Calculated properties

According to PET-OMAD-S (machine-learned potential), a neutral missing titanium atom (next to 3 Ge and 7 Si) in Ti2GeSi3 (space group #5) (36-atom cell, μ_i = μ_i(pure element)) has an E_form of 3.77 eV.
According to DFT-LDA, a neutral missing molybdenum atom in WMoS2Se2 (space group #187) (24-atom cell, μ_i = μ_i(pure element)) (remark: doubtful: it includes the strain energy of another functional's geometry) has an E_form of 6.99 eV.
At the r2SCAN meta-GGA level, a neutral missing gallium atom (10-fold site) in PdGa5 (space group #140) (Ga-rich case, periodic cell with 48 atoms) (remark: doubtful) shows an E_form of 0.33 eV.
At the DFT (PBEsol) level, a neutral Sc vacancy in Y3Sc2InN6 (space group P2/m) (24-atom cell, from the pure elements) shows an E_form of 9.23 eV.
According to PBEsol+D3, a neutral missing indium atom in In2AlPAs2 (space group #8) (30-atom cell, μ_i = μ_i(pure element)) (remark: doubtful: it includes the strain energy of another functional's geometry) has an E_form of 3.75 eV.
At the SCAN level, a neutral missing oxygen atom (site 3 of 3) in GeSi3O8 (space group #12) (36-atom cell, μ_i = μ_i(pure element)) (remark: doubtful: it includes the strain energy of another functional's geometry) shows an E_form of 5.77 eV.
At the PBEsol+D3(BJ) level, the neutral silver self-interstitial in silver subfluoride (Ag2F) (space group #164) (Ag-rich case, periodic cell with 27 atoms) (remark: doubtful: it includes the strain energy of another functional's geometry) shows an E_form of 2.40 eV.
According to rev-vdW-DF2, a neutral Te vacancy (next to 3 Sb) in Ge2SbAsTe5 (space group P3m1) (36-atom cell, from the pure elements) has an E_form of 1.45 eV.
According to PET-OMAD-S (machine-learned potential), a neutral N vacancy (next to 3 Al, 1 In and 2 Sc) in ScInAl2N4 (space group P2/m) (32-atom cell, from the pure elements) has an E_form of 2.84 eV.
According to MACE-MPA-0+D3(BJ) (machine-learned potential), a neutral missing oxygen atom (3-fold site) in Hf3TiO8 (space group #121) (24-atom cell, μ_i = μ_i(pure element)) has an E_form of 5.36 eV.
According to PET-MAD-S 1.6 (machine-learned potential), a neutral missing selenium atom (site 1 of 3) in Nb2W2S5Se3 (space group #156) (36-atom cell, μ_i = μ_i(pure element)) (remark: doubtful: it includes the strain energy of another functional's geometry) has an E_form of 2.35 eV.
According to DFT (PBEsol), a neutral missing copper atom in anti-ReO3 Cu3N (Cu-rich case, periodic cell with 32 atoms) has an E_form of 0.47 eV.